When the reaction SiH3CH3(g) → SiH2CH3* + H* (dissociative adsorption) at two neighbouring rebonded atoms at a step's foot (bare Si and bare Si) on stepped silicon (001)-(2×1) surface, rebonded SB edge structure, all other surface sites capped by H (cell cross-section 4.73 nm² parallel to the surface) is calculated with RPBE//r2SCAN+rVV10 (remark: r2SCAN+rVV10 missed its lab check on barriers; the saddle may be that of another motion), the energy barrier measured from the adsorbed state is 0.01 eV, the apparent barrier referenced to separated reactants is 0.12 eV, the reverse barrier height Eb,rev is 2.14 eV and the overall reaction barrier, maximum energy rise from any state to a subsequent state is 0.12 eV.
We ran HSE06-D3(BJ)//r2SCAN+rVV10 on the reaction O-H* + Mo(NMe2)4 → O-Mo(NMe2)3* + HNMe2 (Mo(NMe2)4 = tetrakis(dimethylamido)molybdenum) on amorphous TiO2 with 4.1×10¹⁴ OH/cm² (cell footprint 1.46 nm²) (remark: r2SCAN+rVV10 missed its lab check on barriers; a lower path may exist; an electron probably moves on adsorption; one patch of a glass that a learned potential made) and found that its reaction barrier from the adsorbed state is 0.95 eV.
When the etch step HBr(g) → Br (on 1 Al) + H (on 1 N) (HBr splitting its H-Br bond, starting over Al and N) on clean AlN(10-10) (computational cell spanning 0.93 nm² in the surface plane) is calculated with r2SCAN+rVV10 (remark: not checked against measurements; no saddle was found), the activation barrier with respect to the path's initial configuration is 0.00 eV.
When the etch step ClF3(g) → Cl (on 3 Mo) + 3 F (each on 3 Mo) (ClF3 breaking its Cl-F bond) on bare Mo(110) surface (simulation cell with a 1.12 nm² cross-section parallel to the surface) is calculated with r2SCAN+rVV10 (remark: not checked against measurements; no saddle was found), the reaction barrier with respect to the path's starting point is 0.00 eV.
We ran HSE06-D3(BJ)//r2SCAN+rVV10 on the reaction N-H* + Sn(NMe2)4 → N-Sn(NMe2)3* + HNMe2 (first ligand exchange) on NH2-covered α-cristobalite SiO2(101) (4.9 groups per 100 Å²) (cell cross-section 1.63 nm² parallel to the surface) (remark: r2SCAN+rVV10 missed its lab check on barriers; the surface is metastable, as it has a lower form) and found that its energy barrier measured from the adsorbed state is 0.73 eV, its apparent barrier referenced to separated reactants is -0.21 eV, its reverse reaction barrier relative to the adsorbed product state is 0.50 eV and its energetic span δE, max(Ej − Ei) with state j after state i, desorption included is 0.73 eV.
We ran ωB97M-V//r2SCAN+rVV10 on the reaction PCl3 → PCl2* + Cl* on amorphous HfO2 with 6.7×10¹⁴ OH/cm² (cell footprint 1.19 nm²) (remark: r2SCAN+rVV10 missed its lab check on barriers; an unconfirmed saddle; one patch of a glass that a learned potential made; other bonds change too) and found that its reaction barrier from the adsorbed state is 0.48 eV and its transition-state energy referenced to the reactants at infinite separation is -0.39 eV.
When the reaction C6H6N* + H2O → aniline + OH* at a full inhibitor layer of aniline (bound by aniline + OH* → C6H6N* + H2O; 4.2 per nm²) on Cu2O(100) with 5.6 bridging OH per nm² (a model of copper's native oxide) (1.43 nm² cell) is calculated with optB88-vdW//r2SCAN+rVV10 (remark: r2SCAN+rVV10 missed its lab check on layers' densities and losses; a higher saddle may lie on the way; an unconfirmed saddle; the top comes before the co-reactant splits), the reaction barrier from the adsorbed state is 1.26 eV and the transition-state energy referenced to the reactants at infinite separation is 0.84 eV.
We ran r2SCAN+rVV10 on the reaction GeH4 → GeH3* + H* on germanium (100) surface, 2×1 dimer reconstruction, with one hydrogen atom on each dimer atom (cell footprint 1.28 nm²) (remark: this method missed its lab check on barriers) and found that its reaction barrier from the adsorbed state is 1.95 eV and its transition-state energy referenced to the reactants at infinite separation is 1.74 eV.
We ran r2SCAN+rVV10 on the reaction H* + H* → H2(g) (recombinative desorption) at the two atoms of one dimer (Si-H and Si-H) on H-passivated Si(001)-(2×1) with one Ge atom immediately below the reaction site (cell cross-section 2.36 nm² parallel to the surface) (remark: this method missed its lab check on barriers) and found that its forward reaction barrier, Ea,fwd is 2.68 eV and its reverse reaction barrier relative to the adsorbed product state is 0.51 eV.
We ran ωB97M-V//r2SCAN+rVV10 on the reaction HfI4 → HfI3* + I* on a-Si3N4 with 4.3 NH2/nm² and 4.3 NH/nm² (cell footprint 1.16 nm²) (remark: r2SCAN+rVV10 missed its lab check on barriers; includes a surface proton's move; its edge-sharing tetrahedra may be unusually reactive; one patch of a glass that a learned potential made; the saddle may be that of another motion; the slab has a lower form) and found that its reaction barrier from the adsorbed state is 1.86 eV.
When the reaction MoOCl4 → MoOCl3* + Cl* on amorphous MoO3 with 4.1 OH/nm² (model of the native oxide on Mo) (cell footprint 1.46 nm²) is calculated with ωB97M-V//r2SCAN+rVV10 (remark: r2SCAN+rVV10 missed its lab check on barriers; from a constrained structure, not a true saddle; one patch of a glass that a learned potential made), the reaction barrier from the adsorbed state is 0.70 eV and the transition-state energy referenced to the reactants at infinite separation is -0.17 eV.
We ran PBE0-D3(BJ) on r2SCAN+rVV10 geometries on the reaction Mg-O + HF → Mg-F + H-O of one molecule with one Mg-O bond in amorphous MgSiO3 (at one 3.05 Å bond picked as typical, with the attacked Mg bonded to 5 O, and the leaving O to 2 Si at angles of 77° and 149° to the bond) (remark: barely checked against measurements; a learned potential made the glass; other bonds change too; probably about 0.2 eV too low, to judge by coupled cluster on molecules; the search is unsure in glasses with a metal; the attacked bond doesn't fully break) and found that its activation energy relative to the molecule's lowest-energy state next to the bond is 1.16 eV.